First-principles data

MgPt7 [Fm-3m], Cu substituting for Pt (next to 12 Pt), 1 in 28
functional: r²SCAN
substitution energy E_sub: -0.05 eV